Computed values

Task: estimate the transition-state theory on rev-vdW-DF2//r²SCAN+rVV10 (no better than guessing on published processes) result for the initial uptake of bis(ethylcyclopentadienyl)ruthenium after the inhibitor acetylacetone (enol) (100 Pa; a layer with a one-molecule gap in each cell wherever it stays) on model Cu native oxide (Cu₂O(100), [μ-OH] = 5.6 nm⁻²) vs. model SiOCH (methylated a-SiO₂, [Si-CH₃] = 2.8 nm⁻², [OH] = 1.4 nm⁻²) (precursor gas at 10 Pa) (remark: this method missed its lab check on sticking probabilities; first steps on ideal surfaces, not a film's selectivity; one patch of a glass that a learned potential made; the limits are for a further step that takes 1 s or no time; the slab may have a lower form; this approach missed its lab check on selectivity; uptake on SiOCH may be too high; uptake on oxidised Cu may be too low).
Answer: lower bound on log₁₀(r_Cu,ox/r_SiOCH) for oxidized Cu at 150 °C 5.4 and log10 of the oxidized-Cu/SiOCH uptake rate ratio, upper limit, at 150 °C 8.3